diamond cubic Si (space group Fd-3m), Cl on Si's site, charge +2, spin 1/2, about C2v symmetry, nucleus: Si with 4 Si at 2.35 to 2.36 Å, 5.68 Å from the atom with the most spin, mean of 4 alike by PBEsol on HSE06 geometries (remark: another electronic state than HSE06's) => atomic spin population (Voronoi partitioning) 0.006 electrons